silver cobalt titanium sulfide Ag₂CoTi₂S₆ [C2/m] by r²SCAN -> net magnetic moment μ 0.0 μB per atom
Fr2KMo3F12 [R-3m] by r2SCAN+U -> saturation magnetisation μ_0M_s 0.10 T
intermetallic Ta₃VCr₈ [P3m1] by r²SCAN (remark: metallic, and in good metals electrons carry most of the heat) -> bulk/shear modulus ratio 3.01, longitudinal acoustic velocity 5.93 km/s, shear wave velocity 2.85 km/s, average acoustic velocity 3.20 km/s, Debye temperature (ΘD) 402 K, minimum lattice thermal conductivity 1.1 W m-1 K-1
SrGe(AsO₄)₂ [C2/m] by HSE -> calculated bandgap energy 5.0 eV
silver fluoride Ag₅F₂ [C2/m] by r²SCAN -> ρ × λ (worst axis) 63.4 ×10⁻¹⁶ Ω m²
intermetallic Ti₅MnFe₆ [Immm] by r²SCAN -> principal EFG component Vzz at the Mn site -0.16 ×10²¹ V/m², manganese electric field gradient (EFG) asymmetry parameter 0.76, magnitude of the Mn quadrupole coupling constant 1.29 MHz, position of the highest-frequency peak in the manganese NQR spectrum 0.355 MHz
intermetallic ZrAuInGa [Pmmm] by r²SCAN -> magnitude of the In quadrupole coupling constant 234 MHz, position of the highest-frequency peak in the indium NQR spectrum 38.7 MHz, principal EFG component Vzz at the Ga site 10.9 ×10²¹ V/m², gallium electric field gradient (EFG) asymmetry parameter 0.02, magnitude of the Ga quadrupole coupling constant 44.9 MHz, position of the highest-frequency peak in the gallium NQR spectrum 22.4 MHz
intermetallic TiNb₆V [Cmmm] by r²SCAN -> Fermi-level DOS projected onto Ti 3d orbitals (per eV per Ti atom) 1.31, Fermi-level DOS projected onto Nb 4d orbitals (per eV per Nb atom) 0.91, Fermi-level DOS projected onto V 3d orbitals (per eV per V atom) 0.98
intermetallic Ti₂MoCu [P4/mmm] by r²SCAN -> magnitude of the Mo quadrupole coupling constant 4.59 MHz, position of the highest-frequency peak in the molybdenum NQR spectrum 1.38 MHz, principal EFG component Vzz at the Cu site -2.59 ×10²¹ V/m², copper electric field gradient (EFG) asymmetry parameter 0.00, magnitude of the Cu quadrupole coupling constant 13.8 MHz, position of the highest-frequency peak in the copper NQR spectrum 6.88 MHz
Cs4Cu3F10 [C2/m] by r2SCAN+U -> 5p-projected electron count per Cs site in the occupied bands 6.0, cesium 5p band centre (filled states only, valence band top at zero) -6.00 eV, 3d-projected electron count per Cu site in the occupied bands 9.1, copper 3d band centre (filled states only, valence band top at zero) -2.98 eV, 2p-projected electron count per F site in the occupied bands 5.8, fluorine 2p band centre (filled states only, valence band top at zero) -2.64 eV
intermetallic Pd₄Au₃ [C2/m] by r²SCAN -> ρ × λ (worst axis) 13.6 ×10⁻¹⁶ Ω m²
AgBiW2O8 [I-4] by r2SCAN shifted to the HSE06 gap + SOC -> n∞ 2.24, electronic dielectric constant 5.02, refractive index at 589 nm 2.32, long-wavelength birefringence 0.075, Δn at 589 nm 0.093, Vd 20